First-principles data

rhombohedral Zr₃N₂ [R3m] by DFT (LDA) → density of states within about 0.2 eV of the Fermi level 0.746 states/eV per atom
trigonal Al₂NP [P3m1], at p = 10 GPa by PBE0 → theoretical smallest direct gap 1.175 eV